DFT results

| Formula | Space group | Functional | Volume [Å³ per atom] |
|---|---|---|---|
| orthorhombic NbTi3C4 | Cmmm | r²SCAN | 10 |